First-principles data

According to r2SCAN meta-GGA, Sr2Zn2TiN4 in Aea2 has an enthalpy of formation of -0.88 eV/atom.
According to r2SCAN+rVV10, CoMnSe3 in Pmn21 has an enthalpy of formation of -0.54 eV/atom.
According to r2SCAN+U+rVV10, tetragonal Mo$_2$NiO$_7$ in I4$_1$/amd, #141 has an enthalpy of formation of -1.50 eV/atom.
According to r2SCAN meta-GGA, monoclinic AgNaXeO$_2$ in P2$_1$/c, #14 has an enthalpy of formation of -0.62 eV/atom.
At the r2SCAN+U level, rhombohedral RuInNi$_2$O$_6$ in R3, #146 shows an enthalpy of formation of -1.37 eV/atom.
At the r2SCAN meta-GGA level, monoclinic Cr$_3$La in C2/m, #12 shows an enthalpy of formation of 0.26 eV/atom.
According to r2SCAN+rVV10, monoclinic Nb$_2$OTe$_2$ in P2$_1$/m, #11 has an enthalpy of formation of -1.15 eV/atom.
According to r2SCAN meta-GGA, Ba2Ge2Bi in P21/c has an enthalpy of formation of -0.79 eV/atom.
According to r2SCAN+U, rhombohedral IrNiBaRbO$_6$ in R-3m, #166 has an enthalpy of formation of -1.59 eV/atom.
At the r2SCAN+U level, Na4CuO3 in Cm shows an enthalpy of formation of -1.27 eV/atom.
At the r2SCAN meta-GGA level, orthorhombic MnLiTe$_2$ in Pnnm, #58 shows an enthalpy of formation of -0.72 eV/atom.
According to r2SCAN meta-GGA, trigonal Pb$_2$Os$_5$Na$_3$ in P-3, #147 has an enthalpy of formation of 0.07 eV/atom.
At the r2SCAN meta-GGA level, Ca2MnAl3 in P63/mmc shows an enthalpy of formation of -0.32 eV/atom.
According to r2SCAN meta-GGA, CaTi2Te5 in Cmcm has an enthalpy of formation of -1.00 eV/atom.
At the r2SCAN+U level, triclinic MoCrO$_5$ in P-1, #2 shows an enthalpy of formation of -1.89 eV/atom.
According to r2SCAN+U, orthorhombic V$_2$FeMn$_3$F$_{12}$ in Cmm2, #35 has an enthalpy of formation of -2.90 eV/atom.
At the HSEsol level, half-Heusler NiYSb shows an enthalpy of formation of -1.12 eV/atom.
According to r2SCAN+U, cubic OsCu$_3$O$_6$ in Ia-3, #206 has an enthalpy of formation of -0.91 eV/atom.
According to r2SCAN meta-GGA, LaTiVO6 in Pna21 has an enthalpy of formation of -3.21 eV/atom.
At the r2SCAN+rVV10 level, trigonal Sn$_2$ZnCdSb$_4$ in P3m1, #156 shows an enthalpy of formation of 0.06 eV/atom.
At the r2SCAN+U level, Ni2ZrO5 in R-3m shows an enthalpy of formation of -1.71 eV/atom.
According to r2SCAN+rVV10, orthorhombic MoBiS$_3$ in Pma2, #28 has an enthalpy of formation of -0.67 eV/atom.
According to r2SCAN meta-GGA, trigonal SnBaGe in P-3m1, #164 has an enthalpy of formation of -0.65 eV/atom.
At the r2SCAN meta-GGA level, tetragonal WTiN$_2$ in P4/mmm, #123 shows an enthalpy of formation of -0.87 eV/atom.